First-principles data

crystal	system	method	remark	shortest bond from adsorbate Ru to surface Ru [angstrom]	smallest bond length between Ru of the adsorbate and Si of the surface [angstrom]	smallest bond length between O of the adsorbate and Si of the surface [angstrom]	smallest bond length between O of the adsorbate and Ru of the surface [angstrom]	maximum Ru-O bond length within the adsorbate [angstrom]
RuO4 adsorbed on Ru/Si-terminated CsCl-type RuSi(110) precovered with 7.2 CH3 per nm²	0.97 nm² cell	rev-vdW-DF2	the surface itself rearranges; an adsorbed state may be short-lived	2.29	2.84	1.68	2.18	2.23